Computed values

compound, space group, system, theory, remark, band gap at the r2SCAN maximum stress [eV]
AlAs, F-43m, "(111)[11-2] shear test under a steady hydrostatic tensile preload of 2 GPa, otherwise free to deform, stress and strain zeroed after preloading", HSE06 on r2SCAN geometries, on a coarse k-mesh that may miss the band edges, 0.00